Calculated properties

RPA on RPBE's orbitals, for r²SCAN's lowest face gives NbZnGaAl (space group Pmmm, no. 47) a surface energy in the random phase approximation of 1.15 J/m2. RPA on RPBE's orbitals, for r²SCAN's lowest face gives LiAlC (space group F-43m, no. 216) a surface energy in the random phase approximation of 1.66 J/m2. RPA on RPBE's orbitals, for r²SCAN+rVV10's lowest face gives ZrTi3N4 (space group Pm-3m) a surface energy in the random phase approximation of 1.68 J/m2. RPA on RPBE's orbitals, for r²SCAN's lowest face gives RuCuAl2 (space group P4/mmm, no. 123) a surface energy in the random phase approximation of 1.79 J/m2. RPA on RPBE's orbitals, for r²SCAN+rVV10's lowest face predicts that Zr2C (dizirconium carbide) (space group R-3m, no. 166) has a surface energy in the random phase approximation of 1.77 J/m2. RPA on RPBE's orbitals, for r²SCAN's lowest face predicts that Ni2ZnSi (space group Fm-3m, no. 225) has a surface energy in the random phase approximation of 1.47 J/m2. RPA on RPBE's orbitals, for r²SCAN's lowest face gives Hf2In (space group P63/mmc) a surface energy in the random phase approximation of 1.52 J/m2. RPA on RPBE's orbitals, for r²SCAN's lowest face gives Ni3PtGa3Al (space group R3, no. 146) a surface energy in the random phase approximation of 1.73 J/m2. RPA on RPBE's orbitals, for r²SCAN's lowest face gives Ti2BN (space group P63/mmc, no. 194) a surface energy in the random phase approximation of 2.70 J/m2. RPA on RPBE's orbitals, for r²SCAN's lowest face predicts that ZrRuTe (space group F-43m, no. 216) has a surface energy in the random phase approximation of 1.63 J/m2. RPA on RPBE's orbitals, for r²SCAN+rVV10's lowest face predicts that NaCl-type scandium monosulfide has a surface energy in the random phase approximation of 0.78 J/m2. RPA on RPBE's orbitals, for r²SCAN's lowest face predicts that NiGaSb (space group F-43m, no. 216) has a surface energy in the random phase approximation of 0.85 J/m2. RPA on RPBE's orbitals, for r²SCAN's lowest face gives LaSn (space group Cmcm, no. 63) a surface energy in the random phase approximation of 0.87 J/m2. RPA on RPBE's orbitals, for r²SCAN's lowest face gives HfTaC2 (space group R-3m, no. 166) a surface energy in the random phase approximation of 2.06 J/m2. RPA on RPBE's orbitals, for r²SCAN+rVV10's lowest face gives L12 MgPt3 a surface energy in the random phase approximation of 1.87 J/m2. RPA on RPBE's orbitals, for r²SCAN+rVV10's lowest face gives CrB-type yttrium monosilicide (space group Cmcm, no. 63) a surface energy in the random phase approximation of 1.31 J/m2. RPA on RPBE's orbitals, for r²SCAN+rVV10's lowest face predicts that Cu3As (tricopper arsenide) (space group P63/mmc, no. 194) has a surface energy in the random phase approximation of 0.96 J/m2. RPA on RPBE's orbitals, for r²SCAN's lowest face predicts that CuGaAl (space group F-43m, no. 216) has a surface energy in the random phase approximation of 1.39 J/m2. RPA on RPBE's orbitals, for r²SCAN+rVV10's lowest face gives NaTaN2 (space group Pmmn, no. 59) a surface energy in the random phase approximation of 0.74 J/m2.